Calculated properties

harmonic transition-state theory on r2SCAN+rVV10//rev-vdW-DF2 predicts that SiClOCH$_{3}$_ads → SiOCH$_{3}$_ads + Cl_ads on silicon-terminated NbSi$_{2}$(10$\bar{1}$2) (remark: the same calculation in rev-vdW-DF2 missed its lab check on barriers) has a log10 of the rate constant of the forward reaction in s⁻¹ at 200 °C of 8.0, a log10 of the rate constant of the forward reaction in s⁻¹ at 300 °C of 8.9, a log10 of the rate constant of the forward reaction in s⁻¹ at 400 °C of 9.6 and a common logarithm of the rate constant of the back reaction in s⁻¹ per site, at 300 °C and unit coverages of 2.5.

harmonic transition-state theory on optB88-vdW//rev-vdW-DF2 gives the reaction Cu(acac)2* → Cu(CH3C(O)CHC(CH2)O)(acac)* + H* on Al-terminated θ-CuAl2(001) precovered with 2.7 CH3CH(CH2)CH3 per nm² (1.83 nm² cell, acac: acetylacetonate) (remark: the same calculation in rev-vdW-DF2 missed its lab check on clean surfaces' barriers; the surface itself rearranges; it may split as it lands; the search may have missed a lower arrangement of the layer; may be too fast, as any rise to the separated fragments isn't counted) a log10 of the rate constant of the forward reaction in s⁻¹ at 200 °C of 2.7, a log10 of the rate constant of the forward reaction in s⁻¹ at 300 °C of 4.3 and a log10 of the rate constant of the forward reaction in s⁻¹ at 400 °C of 5.5.

harmonic transition-state theory on r2SCAN+rVV10//rev-vdW-DF2 predicts that the reaction Al(CH3CH(CH2)CH3)3* + Ti(N(CH3)2)2Cl2* → Al(CH3CH(CH2)CH3)3Cl* + Ti(N(CH3)2)2Cl* on Al-terminated Al3Ti(110) (remark: the same calculation in rev-vdW-DF2 missed its lab check on barriers) has a lg(k$_{f}$/s⁻¹) at 200 °C, site-normalised, unit coverages of 8.0, a lg(k$_{f}$/s⁻¹) at 300 °C, site-normalised, unit coverages of 9.2, a lg(k$_{f}$/s⁻¹) at 400 °C, site-normalised, unit coverages of 10.1 and a common logarithm of the rate constant of the back reaction in s⁻¹ per site, at 300 °C and unit coverages of 7.7.

harmonic transition-state theory on r2SCAN+rVV10//rev-vdW-DF2 predicts that the loss of one H atom from adsorbed C$_{2}$H$_{2}$ to the Mo(111) surface, leaving CHC* and H* (remark: the same calculation in rev-vdW-DF2 missed its lab check on barriers) has a log10 of the rate constant of the forward reaction in s⁻¹ at 200 °C of 8.8, a log10 of the rate constant of the forward reaction in s⁻¹ at 300 °C of 9.6, a log10 of the rate constant of the forward reaction in s⁻¹ at 400 °C of 10.1, a common logarithm of the rate constant of the back reaction in s⁻¹ per site, at 300 °C and unit coverages of 5.0 and a log10 γ at 300 °C, γ = reaction probability per gas-surface collision of 0.0.

harmonic transition-state theory on r2SCAN+rVV10//rev-vdW-DF2 predicts that the reaction CH3NH2* → CH3NH* + H* on Si-terminated NiSi2(111) (remark: the same calculation in rev-vdW-DF2 missed its lab check on barriers) has a log10 of the rate constant of the forward reaction in s⁻¹ at 200 °C of 3.4, a log10 of the rate constant of the forward reaction in s⁻¹ at 300 °C of 5.0, a log10 of the rate constant of the forward reaction in s⁻¹ at 400 °C of 6.1, a common logarithm of the rate constant of the back reaction in s⁻¹ per site, at 300 °C and unit coverages of 1.1 and a log10 γ at 300 °C, γ = reaction probability per gas-surface collision of -1.2.

harmonic transition-state theory on rev-vdW-DF2 gives CH$_{3}$N* → CH$_{3}$* + N* on the Si/Ti-terminated C54-TiSi$_{2}$(131) surface (lattice parameters a < b < c) (remark: this method missed its lab check on barriers) a log10 of the rate constant of the forward reaction in s⁻¹ at 200 °C of -1.9, a log10 of the rate constant of the forward reaction in s⁻¹ at 300 °C of 0.8, a log10 of the rate constant of the forward reaction in s⁻¹ at 400 °C of 2.7 and a common logarithm of the rate constant of the back reaction in s⁻¹ per site, at 300 °C and unit coverages of -1.4.

harmonic transition-state theory on r2SCAN+rVV10//rev-vdW-DF2 gives the reaction Ir(PF3)4* → Ir(PF3)3* + PF3* on Al/Ir-terminated IrAl(110) (remark: the same calculation in rev-vdW-DF2 missed its lab check on barriers; the saddle is mainly another motion than the bond's breaking) a log10 of the rate constant of the forward reaction in s⁻¹ at 200 °C of 11.6, a log10 of the rate constant of the forward reaction in s⁻¹ at 300 °C of 11.7, a log10 of the rate constant of the forward reaction in s⁻¹ at 400 °C of 11.7 and a common logarithm of the rate constant of the back reaction in s⁻¹ per site, at 300 °C and unit coverages of -9.9.

harmonic transition-state theory on r2SCAN+rVV10//rev-vdW-DF2 predicts that the reaction Ru(tmm)(CO)3* → Ru(CH2C(CH)CH2)(CO)3* + H* on Ru(0001) precovered with 5.0 O per nm² (1.59 nm² cell, tmm: trimethylenemethane) (remark: the same calculation in rev-vdW-DF2 missed its lab check on clean surfaces' barriers; may be too fast, as any rise to the separated fragments isn't counted) has a log10 of the rate constant of the forward reaction in s⁻¹ at 200 °C of 9.9, a log10 of the rate constant of the forward reaction in s⁻¹ at 300 °C of 10.5, a log10 of the rate constant of the forward reaction in s⁻¹ at 400 °C of 10.9 and a log10 of the reactive sticking coefficient at 300 °C, neglecting site blocking by the layer of 0.0.

harmonic transition-state theory on r2SCAN+rVV10//rev-vdW-DF2 gives the loss of one H atom from adsorbed HCOO to the W(110) surface, leaving CO$_{2}$* and H* (remark: the same calculation in rev-vdW-DF2 missed its lab check on barriers) a log10 of the rate constant of the forward reaction in s⁻¹ at 200 °C of 7.7, a log10 of the rate constant of the forward reaction in s⁻¹ at 300 °C of 8.7, a log10 of the rate constant of the forward reaction in s⁻¹ at 400 °C of 9.5 and a common logarithm of the rate constant of the back reaction in s⁻¹ per site, at 300 °C and unit coverages of 5.2.

harmonic transition-state theory on r2SCAN+rVV10//rev-vdW-DF2 gives the elementary step Ti(CH3CH(CH2)CH3)I3* → TiI3* + CH3CH(CH2)CH3* over γ-TiAl(110) with Al termination (remark: the same calculation in rev-vdW-DF2 missed its lab check on barriers; the slab's lower magnetic state isn't used) a log10 of the rate constant of the forward reaction in s⁻¹ at 200 °C of 8.6, a log10 of the rate constant of the forward reaction in s⁻¹ at 300 °C of 9.3, a log10 of the rate constant of the forward reaction in s⁻¹ at 400 °C of 9.8 and a common logarithm of the rate constant of the back reaction in s⁻¹ per site, at 300 °C and unit coverages of 8.8.

harmonic transition-state theory on optB88-vdW//rev-vdW-DF2 gives the reaction CF3C(O)CC(CF)O* → CF2C(O)CC(CF)O* + F* on Cu(111) (remark: the same calculation in rev-vdW-DF2 missed its lab check on barriers) a log10 of the rate constant of the forward reaction in s⁻¹ at 200 °C of 5.4, a log10 of the rate constant of the forward reaction in s⁻¹ at 300 °C of 6.7, a log10 of the rate constant of the forward reaction in s⁻¹ at 400 °C of 7.7 and a common logarithm of the rate constant of the back reaction in s⁻¹ per site, at 300 °C and unit coverages of 10.5.

harmonic transition-state theory on r2SCAN+rVV10//rev-vdW-DF2 gives CoH(PF$_{3}$)$_{4}$(ads) → CoH(PF$_{3}$)$_{3}$(ads) + PF$_{3}$(ads) on CoSi$_{2}$(111) with Si termination (remark: the same calculation in rev-vdW-DF2 missed its lab check on barriers) a log10 of the rate constant of the forward reaction in s⁻¹ at 200 °C of -5.8, a log10 of the rate constant of the forward reaction in s⁻¹ at 300 °C of -2.3, a log10 of the rate constant of the forward reaction in s⁻¹ at 400 °C of 0.1, a common logarithm of the rate constant of the back reaction in s⁻¹ per site, at 300 °C and unit coverages of -16.8 and a log10 γ at 300 °C, γ = reaction probability per gas-surface collision of -15.0.